DFT results

crystal; space group; functional; remark; result
Au1 Bi1 Eu1 O6 Y1; P-1; r²SCAN; the magnetic order is undecided; magnetization M 0.60 μB per atom
Al3 K4 O12 Si3; P-43n; r²SCAN; -; "shear elastic modulus 35 GPa; elastic modulus 86 GPa"